PBEsol on r²SCAN+rVV10 geometries gives an unsupported 6-cation-layer (100) slab cleaved from ferroelectric o-ZrO2 (Pca21) (polar along c, each face carrying 1 H2O per 26 Å² surface cell) (remark: not checked against measurements; sensitive to the arrangement of H) a magnitude of the difference between its faces' vacuum levels of 0.00 eV.